DFT results

Task: estimate the WC result for the (1 1 0) surface of Ni2PtRu (P4/mmm) (t_film = 9.3 Å) (remark: doubtful: it includes the strain energy of another functional's geometry).
Answer: specific surface energy 2.88 J m⁻²

Task: estimate the AM05 result for the (100) surface of Tl5Br4I (C2/m) (13.5 Å film).
Answer: specific surface energy 0.16 J m⁻²

Task: estimate the LDA result for the (1 0 0) surface of Rh2Ta (Cmmm) (t_film = 7.8 Å) (remark: doubtful: it includes the strain energy of another functional's geometry).
Answer: specific surface energy 3.33 J m⁻²

Task: estimate the PET-OMat-S (machine-learned potential) result for the (0 1 0) surface of Pb3SeTe2 (C2/c) (t_film = 20.2 Å).
Answer: specific surface energy 0.30 J m⁻²

Task: estimate the PET-OMAD-S (machine-learned potential) result for the (0 1 0) surface of SrO3 (Aea2) (t_film = 12.9 Å).
Answer: specific surface energy 0.52 J m⁻²

Task: estimate the r2SCAN result for the (1 0 0) surface of PdPtBa2 (P21/m) (t_film = 11.4 Å).
Answer: specific surface energy 0.65 J m⁻²

Task: estimate the r2SCAN result for the (0 0 1) surface of Al2Cu3Au (I41/amd) (t_film = 5.7 Å).
Answer: specific surface energy 1.73 J m⁻²

Task: estimate the LDA result for the (11-20) surface of sodium sulfhydrate (R3m) (t_film = 19.9 Å) (remark: doubtful: it includes the strain energy of another functional's geometry).
Answer: specific surface energy 0.33 J m⁻²

Task: estimate the r2SCAN result for the (0 1 0) surface of Hg5Se3Te2 (Imm2) (t_film = 11.1 Å).
Answer: specific surface energy 0.22 J m⁻²

Task: estimate the MACE-MPA-0 (machine-learned potential) result for the (10-10) surface of In3NiMg3Ge2 (P-62m) (t_film = 12.5 Å).
Answer: specific surface energy 0.52 J m⁻²

Q: What does HSE06 give for the (1 1 0) surface of ScYN2 (I41/amd) (t_film = 16.6 Å)?
A: The specific surface energy is 2.33 J m⁻².

Q: What does PBEsol give for the (1 0 0) surface of Mo4WNb (Cmm2) (t_film = 7.9 Å)?
A: The specific surface energy is 3.60 J m⁻².